monoclinic Pt3 S2 Se6 Sn1 (P2/m, #10), ultrathin sheet, 2 layers thick
functional: rev-vdW-DF2
electron affinity: 4.8 eV

ZrSiO4, (001) film, about 8 Å thick, with S for the outermost O
functional: DFT-LDA
electron affinity: 4.8 eV

(100) monoclinic hafnium zirconate surface (C2/m, #12), 17.7 Å thick layer
functional: GGA-PBEsol
remark: doubtful: the cells may differ in a second way, such as a distortion that only some of them made, so their differences needn't come from the stated change
electron affinity: 3.2 eV

β-Si3N4 (P63/m), (0001) surface, 7.3 Å film
functional: rev-vdW-DF2
electron affinity: 4.1 eV
experimental value: Si3N4 (amorphous): electron affinity 2.1 eV

(11-20) trigonal Cd2 S1 Se1 surface (P3m1, #156), 6.4 Å thick layer
functional: HSE06@PBE
electron affinity: 3.9 eV

bulk Janus 3R-MoSSe, ultrathin sheet, 2 layers thick
functional: DFT-LDA
remark: doubtful
electron affinity: 5.0 eV

(010) orthorhombic As1 Ga3 Sb2 surface (Imm2, #44), 6.4 Å thick layer
functional: DFT-LDA
electron affinity: 5.0 eV

rhombohedral Ga1 Sb1 Se2 Te1 (R3m, #160), ultrathin sheet, layer number N = 1
functional: PBE+D3(BJ)
remark: doubtful
electron affinity: 4.3 eV

Sb4SeTe5 (Cm), (010) surface, 8.5 Å film
functional: GGA-PBE
electron affinity: 4.0 eV

(010) orthorhombic Al1 Ga1 In1 Sb3 surface (Imm2, #44), 8.9 Å thick layer
functional: PBE+D3(BJ)
electron affinity: 4.0 eV

alpha-magnesium dichloride, ultrathin sheet, layer number N = 1
functional: HSE
electron affinity: 1.7 eV

SrPbZrTiO6 (I-4), (100) surface, 5.7 Å film
functional: r²SCAN
electron affinity: 1.3 eV

WSSe (Cm), sheet, 2 layers
functional: vdW-DF-cx
remark: doubtful
electron affinity: 4.1 eV

(11-20) trigonal Al1 Ga1 N2 surface (P3m1, #156), 7.9 Å thick layer
functional: DFT-LDA
electron affinity: 3.9 eV

Bi2 S3 Sb2 Te3, ultrathin sheet
functional: HSE03
remark: doubtful
electron affinity: 5.1 eV

PbCdTe2 (R3m), sheet, 1 layer
functional: DFT-LDA
remark: doubtful
electron affinity: 4.4 eV

(110) anatase titania surface, 8.0 Å thick layer
functional: HSE
electron affinity: 3.8 eV
experimental value: TiO2 (anatase, I41/amd): electron affinity 3.9 eV

TiSnS4 (Imma), (110) surface, 5.0 Å film
functional: RPBE
electron affinity: 5.1 eV

(100) tetragonal erbium orthotantalate surface (I-4m2, #119), 8.0 Å thick layer
functional: GGA-PBEsol
electron affinity: 5.3 eV

wurtzite AlP (P63mc), (11-20) surface, 7.8 Å film
functional: DFT-LDA
electron affinity: 4.0 eV

(010) monoclinic Al1 N4 Sc3 surface (C2/m, #12), 4.7 Å thick layer
functional: GGA-PBE
electron affinity: 3.2 eV

TaPO5, (100) film, about 10 Å thick (on the ordered crystal's own axes), with Se for the outermost O
functional: HSE06@PBE
electron affinity: 4.1 eV

GaAl2N3 (Cmc21), (100) surface, 9.4 Å film
functional: HSE06@PBE
electron affinity: 2.8 eV

orthorhombic Mo1 Se4 W1 (Pmma, #51), ultrathin sheet, 3 layers thick
functional: optB86b-vdW
electron affinity: 4.2 eV